Cu (space group Fm-3m), solute Au on the (111) surface, unreconstructed, with the B step (close-packed, with a triangular microfacet), on the vicinal (332) surface with terraces 11.7 Å wide, one Au per 7.6 Å of step, with Au attached to the step as an adatom / PBEsol / vertical distance above the unrelaxed step edge: -0.01 angstrom / lateral position relative to the bulk-terminated step edge (lower-terrace side positive): 2.16 angstrom / minimum Au-Cu distance: 2.54 angstrom
NiAl (space group Pm-3m, cubic), H atom adsorption on the (110) surface, unreconstructed vicinal (5 4 -1) surface, steps along [1-11], terrace width 10.5 Å, one H per 9.9 Å of step length, H at a step site, bound to 1 step-edge and 1 terrace Ni atoms / PBEsol / height over the unrelaxed step-edge position, the lower of the 2 distinct values: 0.87 angstrom / height relative to the unrelaxed step edge, upper of its 2 distinct values: 0.89 angstrom / in-plane distance from the unrelaxed step edge towards the lower terrace, minimum of 2 distinct values: -1.38 angstrom / offset from the unrelaxed step edge towards the lower terrace, higher of its 2 distinct values: -1.10 angstrom / minimum H-Ni distance: 1.65 angstrom
Ir (space group Fm-3m, cubic), Cl atom adsorption on the (111) surface, Cl* on the step hcp site, Cl–Ir bonds: 1 to the step edge and 2 to the terrace, one adsorbate per 8.1 Å step length, non-reconstructed (332) vicinal slab, 12.5 Å terraces, close-packed B-step with a triangular microfacet / PBEsol / vertical distance above the unrelaxed step edge: 1.88 angstrom / lateral position relative to the bulk-terminated step edge (lower-terrace side positive): -1.47 angstrom / minimum Cl-Ir distance: 2.40 angstrom